{"formula": "HfZr2Si2", "sg": "P4/mbm", "case": "(110) surface, ending in half a plane of Hf over Zr", "xc": "r²SCAN", "surface formation energy [J/m^2]": 2.4}
{"formula": "La3Ag", "sg": "P4/mmm", "case": "(100) surface, ending in half a plane of La over LaAg", "xc": "r²SCAN", "surface formation energy [J/m^2]": 0.9}
{"formula": "LaTiSbO6", "sg": "P-31c", "case": "(10-12) surface, ending in 2 O over 2 O and TiSb", "xc": "r²SCAN", "surface formation energy [J/m^2]": 0.9}
{"formula": "Bi2W2O9", "sg": "Pbcn", "case": "(310) surface, ending in O (out of 3 O) over O, W, Bi, O, 2 O, 2 O (out of 3 O) and O", "xc": "r²SCAN", "surface formation energy [J/m^2]": 0.7}